the reaction AlH3(N(CH3)3)* → AlH2(N(CH3)3)* + H* on Al/Ni-terminated NiAl(110) precovered with 3.2 PF3 per nm² (0.94 nm² cell) was studied in harmonic transition-state theory on RPBE//rev-vdW-DF2 (remark: may be too fast, as any rise to the separated fragments isn't counted), where its log10 of the forward rate constant in s⁻¹ (200 °C) equals 12.7, its log10 of the forward rate constant in s⁻¹ (300 °C) equals 12.8, its log10 of the forward rate constant in s⁻¹ (400 °C) equals 12.8 and its log10 of the reaction probability per collision from the gas (300 °C, if the layer doesn't block it) equals -0.3.

MoO2Cl2 adsorbed on Si-terminated Mo3Si(110) precovered with 5.9 I per nm² (1.35 nm² cell) was studied in rev-vdW-DF2, where its shortest bond from adsorbate Mo to surface Si equals 2.99 Å, its shortest bond from adsorbate Cl to surface Mo equals 2.49 Å, its shortest bond from adsorbate O to surface Si equals 1.70 Å, its longest Mo-Cl bond length within the adsorbate equals 2.42 Å and its Mo-O bond length within the adsorbate equals 1.85 Å.

Within r2SCAN+rVV10, an Al adatom on V(110) (remark: this method missed its lab check on metal adatoms; the slab's magnetism may be an artefact) is found to have an adsorption energy from the free atom (negative if bound) of -3.704 eV.

Within DFT-PBEsol, the band of the symmetric stretch of H bonded to Mo and Si (mixed with the antisymmetric stretch of H bonded to Mo and Si; 2 modes per cell) at the reacting site before the step SiH3* → SiH2* + H* (earlier: SiH4 dissociates at its bond to H) on Mo(110) with no preadsorbed species (1.1 nm² cell) (remark: not checked against measurements) is found to have an infrared intensity (per cell, field normal to the surface) of 15 km/mol.

Within G0W0@ωB97X-D3(BJ)//ωB97X-D3(BJ), gaseous Mn(OH)(Me-amd) (name: (N,N'-dimethylacetamidinato)(hydroxo)manganese) (remark: not checked against measurements) is found to have a binding energy of occupied level 7 (counted from the highest, with levels of like energy grouped) of 10.4 eV, a binding energy of occupied level 8 (counted from the highest, with levels of like energy grouped) of 10.7 eV, a binding energy of occupied level 9 (counted from the highest, with levels of like energy grouped) of 11.0 eV, a binding energy of occupied level 10 (counted from the highest, with levels of like energy grouped) of 11.4 eV, a binding energy of occupied level 11 (counted from the highest, with levels of like energy grouped) of 11.5 eV and a binding energy of occupied level 12 (counted from the highest, with levels of like energy grouped) of 11.7 eV.

the gas-phase ligand-exchange reaction InF3 + SiCl(CH3)3 → InClF2 + SiF(CH3)3 was studied in CCSD(T)//ωB97X-D3(BJ) (remark: not checked against measurements), where its reaction enthalpy at 298 K equals -103.4 kJ/mol.

the associated product pair Pt(acac)Cl + BCl2OC(CH3)(CHC(CH3)(O)) of the gas-phase ligand exchange between Pt(acac)2 and BCl3 (singlet; acac: acetylacetonate) was studied in ωB97X-D3(BJ), where its entropy at 298 K and 1 bar relative to the separated reactants equals -162.5 J/(mol K), its Pt-Cl distance (additional bond between the two reactants) equals 2.31 Å, its Pt-Cl Mayer bond order (additional bond between the two reactants) equals 0.57 and its total Hirshfeld charge on the first reactant's atoms equals 0.36 e.

Within G0W0@ωB97X-D3(BJ)//ωB97X-D3(BJ), gaseous CuH (name: copper monohydride) (remark: not checked against measurements) is found to have a binding energy of occupied level 1 (counted from the highest, with levels of like energy grouped) of 9.0 eV, a binding energy of occupied level 2 (counted from the highest, with levels of like energy grouped) of 10.4 eV and a binding energy of occupied level 3 (counted from the highest, with levels of like energy grouped) of 11.6 eV.

Within HSE06 at r2SCAN's lattice, a vacancy of Ga next to interstitial H in CuAu-I ordered InGaAs2 (space group P-4m2) (In and Ga in alternate (001) planes (the real alloy is mostly random), charge -2, Cs symmetry, local vibrational mode: the highest of 3, mainly a stretch of As-H) is found to have a harmonic wavenumber (64-site cell, one k-point) of 2205 cm-1.

Within rev-vdW-DF2, CH3CH2I adsorbed on Ir(111) with a precoverage of 2.9 PF3 nm⁻² (1.03 nm² cell) is found to have a net Bader charge on the adsorbate of 0.34 e, a work function change on adsorption of -0.85 eV and a highest harmonic wavenumber of the adsorbate of 3069 cm-1.

Within ωB97M-V/SMD//B3LYP-D4, the first transition state in the aqueous cleavage of the Si-Si bond of Si(OH)-Si across the dimer of a nine-atom cage cut from Si(100) and capped with H (a cluster model of silicon) by F⁻ (3 further explicit waters, etchant at 1 mol/L, associative path; at this point: Si-F forms) is found to have an intrinsic atomic orbital charge on the central Si of 0.72 e, an intrinsic atomic orbital charge on the leaving Si of 0.00 e and a Si-F Wiberg bond order (forming bond) of 0.20.

A Bi_Ga center in monoclinic Ga2O3 (on the Ga site with 6 O neighbours at a mean 2.00 Å, net spin 0 μB at charge +2 and 1 μB at charge +1) was studied in DFT (r2SCAN) (remark: such barriers missed their lab check, and real ones can be far lower), where its Marcus capture barrier (electron capture at charge +2) equals 0.17 eV.

the conversion of HOCl and GeH(OH)2(SiH3) to HCl and GeH(OH)2(OSiH3) in an aqueous medium (undissociated molecules at 1 mol/L in pure water, no explicit solvent) was studied in PBE0-D3(BJ)/SMD//B3LYP-D4 (remark: checked against only a few measurements), where its Gibbs energy of reaction at 25 °C equals -351.1 kJ/mol.

Within DFT (r2SCAN), cubic GaSb (space group F-43m, no. 216) (under a constant hydrostatic tension of 2 GPa, in tension along [100], other stresses relaxed, stress and strain counted from the hydrostatic state) is found to have a strain enthalpy (at 1% tensile strain) of 0.6 meV/atom, a strain enthalpy (at 2.5% tensile strain) of 3.6 meV/atom, a strain enthalpy (at 5% tensile strain) of 14.3 meV/atom, a strain enthalpy (at 7.5% tensile strain) of 32.1 meV/atom, a strain enthalpy (at 10% tensile strain) of 56.7 meV/atom and a strain enthalpy (at 12.5% tensile strain) of 87.4 meV/atom.

Within r2SCAN+rVV10, single Sc atom on freestanding 1H-phase MoSe2 monolayer with both Se atoms removed from each of two neighbouring columns (where it lands) (remark: this method missed its lab check) is found to have a distance from the sheet's mid-plane of 2.15 Å.

Within rev-vdW-DF2, CHCCHCHCHCC* + O* → CCCHCHCHCC* + OH* on Rh(100) (remark: not checked against measurements) is found to have a reaction energy (each species adsorbed separately) of 0.25 eV.